compound; system; functional; remark; core-level Zn 2p binding-energy shift (relative to its element's mean in the defect-free film) [eV]
a-InGaZnO4 at a low density of 5.53 g/cm³; "Zn atom (neighbours O at 1.84, 1.93 and 1.95 Å; nearest metal In at 3.05 Å; 2.24 Å from the defect) at an O vacancy (charge +2; the missing O was bonded to 2 In, 1 Ga and 1 Zn; nearest metals Zn at 2.2 Å, In at 2.5 Å, In at 2.6 Å, Ga at 3.0 Å and Ga at 3.3 Å)"; LAK ΔSCF on r²SCAN geometries; "not checked against measurements; a learned potential made the glass; includes a lasting rearrangement of the glass; without the cell's charged background, about 0.2 eV higher per unit of positive charge"; 0.98